Simulation summary

With DFT-r2SCAN, we obtain for Ca interstitial at the perfect 60° dislocation in silicon (Si) in Fd-3m (Burgers vector 1/2⟨110⟩, line along ⟨110⟩, glide plane (111), core structure: glide set, with a 5/7 ring and its core atoms paired along the line, one defect per 15.4 Å of line) a dNN(Ca) at the dislocation core, q = +2 of 2.84 Å, a Loewdin partial charge of the calcium atom at the dislocation core, for overall defect charge +2 of 1.76 e, a lowest-energy site to core center distance (q = +2) of 0.9 Å and a Voronoi excess volume, before segregation, of its most favourable core site at charge +2 of 6.6 %.